diamond-cubic Ge (Fd-3m), C on Ge's site next to interstitial H, at the measured lattice, charge 0, spin 1/2, about C3v symmetry, nucleus: H with 1 C at 1.11 Å, part of the defect, 2.17 Å from the atom with the most spin | HSE06 hybrid DFT | smallest-magnitude principal value of the ¹H hyperfine tensor: 12.8 MHz | median-magnitude eigenvalue of A(¹H): -42.6 MHz | strongest principal component of the ¹H hyperfine interaction: -42.6 MHz
zircon-type ZrSiO₄, vacancy-H pair (V_O–Hᵢ), charge -2, spin 1/2, about C1 symmetry, nucleus: H with 2 Zr at 1.87 to 2.02 Å, 1 Si at 2.01 Å and 1 O at 2.12 Å, part of the defect, 1.87 Å from the atom with the most spin | HSE06 hybrid DFT | smallest-magnitude principal value of the ¹H hyperfine tensor: -4.62 MHz | median-magnitude eigenvalue of A(¹H): -9.11 MHz | strongest principal component of the ¹H hyperfine interaction: -25.1 MHz
BN (F-43m), O on N's site next to interstitial H, charge +1, spin 1/2, about C3v symmetry, nucleus: H with 1 O at 1.14 Å and 1 B at 1.22 Å, part of the defect and with the most spin | HSE06 hybrid DFT (remark: this charge is never the stable one) | smallest-magnitude principal value of the ¹H hyperfine tensor: 378 MHz | median-magnitude eigenvalue of A(¹H): 378 MHz | strongest principal component of the ¹H hyperfine interaction: 537 MHz
monoclinic HfO2 (P21/c), In on Hf's site next to interstitial H, charge +1, spin 1/2, about C1 symmetry, nucleus: H with 1 O at 0.97 Å and 1 Hf at 2.40 Å, part of the defect, 2.88 Å from the atom with the most spin | HSE06 hybrid DFT | smallest-magnitude principal value of the ¹H hyperfine tensor: -1.93 MHz | median-magnitude eigenvalue of A(¹H): -3.42 MHz | strongest principal component of the ¹H hyperfine interaction: 4.08 MHz